DFT results

compound	case	theory	remark	number of broken back bonds in the cell
initially unpassivated GaN(10-10) with hydrogen adsorbed to an areal density of 8.1 atoms/nm²	simulation cell with a 0.99 nm² cross-section parallel to the surface	r²SCAN+rVV10	-	0
initially unpassivated ZrN(100) with hydrogen adsorbed to an areal density of 4.8 atoms/nm²	simulation cell with a 0.84 nm² cross-section parallel to the surface	r²SCAN+rVV10	a rebuilt layer, which a real surface needn't reach	1
Si(111), with one OH on each top Si atom, after replacing 0.9 OH per nm² by Cl	1.15 nm² cell	r²SCAN+rVV10	-	0
initially bare GaAs(110), after adsorbing 13.3 Cl per nm²	1.35 nm² cell	r²SCAN+rVV10	a rebuilt layer, which a real surface needn't reach	20